{"formula": "monoclinic hafnium dioxide", "case": "Si_{Hf}-Ba_{Hf} pair, ground-state structure at each charge state q", "xc": "r²SCAN", "remark": "not checked against measurements", "lowest principal value of the elastic dipole (positive if it expands the crystal) (charge -2, Fermi level at the valence band top) [eV]": 1.2, "middle principal value of the elastic dipole (positive if it expands the crystal) (charge -2, Fermi level at the valence band top) [eV]": 12.1, "highest principal value of the elastic dipole (positive if it expands the crystal) (charge -2, Fermi level at the valence band top) [eV]": 32.1}